crystal, symmetry, system, functional, free path beyond which half of the heat is carried at 300 K by the Boltzmann equation in a learned potential [nm]
Na2SiO3, Cmc21, temperature: 300, Boltzmann equation in PET-MAD (on a structure that the potential relaxed and DFT didn't), 18.8
MgPo, F-43m, temperature: 300, Boltzmann equation in PET-MAD (on a structure that the potential relaxed and DFT didn't), 273.4
NaRhO2, P63/mmc, temperature: 300, Boltzmann equation in PET-MAD (on a structure that the potential relaxed and DFT didn't), 53.9
HfZrBr2Cl2, P-6m2, temperature: 300, Boltzmann equation in PET-MAD (on a structure that the potential relaxed and DFT didn't), 69.5
Ra2RhPaO6, Fm-3m, temperature: 300, Boltzmann equation in PET-MAD (on a structure that the potential relaxed and DFT didn't), 6.6
ScGaS3, Pmn21, temperature: 300, Boltzmann equation in PET-OMAD (on a structure that the potential relaxed and DFT didn't), 33.9
LiAlSi4, I41/a, temperature: 300, Boltzmann equation in PET-MAD (on a structure that the potential relaxed and DFT didn't), 100.5
La2GeI2, P-3m1, temperature: 300, Boltzmann equation in PET-MAD (on a structure that the potential relaxed and DFT didn't), 42.8